According to r²SCAN, CoNiCuGa in F-43m has an incompressibility of 167 GPa.